DFT results

At the PET-OMat-S (machine-learned potential) level, a neutral S interstitial in Ti3InS6 in P-3m1 (30-atom cell, from the pure elements) (remark: doubtful: it includes the strain energy of another functional's geometry) shows a formation energy of 0.2 eV.
At the PET-OMat-S (machine-learned potential) level, a neutral Sc vacancy (site 2 of 2) in Sc6S5 in C2/m (33-atom cell, S-rich) shows a formation energy of -1.9 eV.